[rev-vdW-DF2] CH₃O on Mo(110) precovered with 1.7 ethylbenzene molecules per nm², 1.75 nm² cell, PhEt: ethylbenzene (remark: the search may have missed a lower arrangement of the layer): net Bader charge on the adsorbate = -0.65 e, work function change on adsorption = -0.15 eV, highest harmonic wavenumber of the adsorbate = 2986 cm-1
[r2SCAN+rVV10] EtCOOH adsorbed on bare Ir(111), coverage 0.98 per nm², intact: net Bader charge on the adsorbate = 0.04 e, work function change on adsorption = -1.15 eV
[rev-vdW-DF2] Co(CO)₃ adsorbed on Si-terminated CoSi₂(111) with 16.1 × 10¹⁴ atoms/cm² of predeposited Si, 1.12 nm² cell: net Bader charge on the adsorbate = -0.97 e, work function change on adsorption = 0.23 eV, highest harmonic wavenumber of the adsorbate = 2012 cm-1
[r2SCAN+rVV10] thiophene adsorbed on α-cristobalite SiO2(101) with 4.9 single silanols per nm², coverage 0.61 per nm², intact: net Bader charge on the adsorbate = 0.05 e, vacuum level shift on adsorption = -0.25 eV